Simulation summary

Crystal & Symmetry & Theory & Highest phonon energy [meV] \\
\hline
Ba2Ni5Ge4 & C2/m & r2SCAN & 39 \\
MgPt₅P & P4/mmm & r2SCAN & 41 \\